Simulation summary

Nb2CN in R-3m, (11-20) facet, 9.4 Å thick film by SevenNet-0 (machine-learned potential) => E_surf 1.97 J m-2
zinc-blende InP in F-43m, (110) surface, 10.5 Å film by r²SCAN (remark: doubtful: it includes the strain energy of another functional's geometry) => E_surf 0.72 J m-2; vs observed: surface energy 0.86 J/m² ((110) face, fracture surface energy)
Ti3NbSi8 in Cm, Mo substituting for Ti (site 1 of 2), 1 in 6 by GGA-PBE => energy of substitution 1.33 eV
HfTiSSe3 in Pm, two-dimensional crystal, 1-layer by r2SCAN+rVV10 => electron affinity 5.46 eV
NiTi2 in Fm-3m, (1 1 1) facet, 10.0 Å thick film by GGA-PBE => density of electronic states g(E) within roughly 0.2 eV on either side of the Fermi level 1.677 states/eV per atom
ScSi2NbO8 in I-4m2, In_Si defect (site 2 of 2), 1 of 6 replaced by GGA-PBE => a-axis length 6.541 angstrom, cell parameter along the c axis 6.319 angstrom, average distance from the dopant site to its 4 nearest neighbors 1.990 angstrom, relative variation of the volume per atom 5.793 %
fcc Ru by GGA-PBEsol => a-axis length 3.767 angstrom
D024 HfPd3, neutral V_Hf defect (site 2 of 2), hafnium-rich, 32 atoms/cell by GGA-PBEsol => formation energy E_f 5.54 eV
Hf3Nb5N8 in Amm2 by SCAN => density of electronic states g(E) within roughly 0.4 eV on either side of the Fermi level 0.288 states/eV per atom
HfSeTe in P3m1, neutral V_Hf defect, vs. pure elements, 27 atoms/cell by r2SCAN+D3(BJ) => formation energy E_f 5.34 eV
CuGaAl4O8 in F-43m, neutral O vacancy (next to 3 Al and 1 Ga), 28-atom cell by LDA => average outward breathing displacement of the defect's nearest neighbours -0.029 angstrom, largest host-atom relaxation distance 0.379 angstrom
PtPdGe2 in Pmn21, (1 0 0) facet, 7.3 Å thick film by MACE-MPA-0 (machine-learned potential) => E_surf 1.07 J m-2
ScGaN2 in P-4m2 by GGA-PBEsol => a-axis length 3.310 angstrom, cell parameter along the c axis 4.676 angstrom
Sn2GeC in P-4m2 by PW91 => volume per atom 22.7 A^3/atom
AgCl, (110) film, about 10 Å thick, with Cu for the outermost Ag by HSE => computed lowest direct bandgap 2.181 eV
BN in F-43m, (1 1 0) facet, 5.1 Å thick film by GGA-PBE => computed band-gap energy 2.56 eV; vs observed: bulk BN (zincblende, F-43m): band gap 6.4 eV (300 K, indirect)